Simulation summary

[PBEsol+D3(BJ)] BaLaBiCl8 (C2): calculated smallest direct gap = 3.019 eV
[PBE] ordered Sc0.5In0.5N (P3m1), +3.6% biaxial strain in the (0001) plane: energy relative to the unstrained cell = 22.00 meV/atom, mean in-plane stress, positive in tension = 5.670 GPa
[PBE] ordered W0.2Mo0.8C (Amm2), +1.6% biaxial strain in the (001) plane: density of states within about 0.2 eV of the Fermi level = 0.206 states/eV per atom
[WC] LuCo3B2 (P6/mmm), on the lattice of ScCo3B2: magnetic moment = 0.00 μB/atom
[RPBE] cubic Heusler Ni2MnGa: volume = 12.6 Å³/atom
[r2SCAN] ordered Sn0.25Si0.75O2 (P3m1): volume = 19.4 Å³/atom
[PBEsol] VCoSi (F-43m), -1% biaxial strain in the (001) plane (remark: doubtful): mean electronic relative permittivity = 27.92, long-wavelength refractive index (mean over directions) = 5.284
[r2SCAN] SnGe (P3m1), -2% biaxial strain in the (0001) plane: lattice constant a = 4.230 Å, lattice constant c = 14.43 Å, density = 5.684 g/cm³, mean distance to the nearest neighbour = 2.581 Å, shortest distance from Ge to its first shell of neighbours = 2.483 Å, longest distance from Ge to its first shell of neighbours = 2.652 Å